Simulation summary

Within DFT-r2SCAN, AlO8ScTa2 (space group P1) is found to have an average distance between Al and its 7 nearest neighbours of 2.080 angstrom.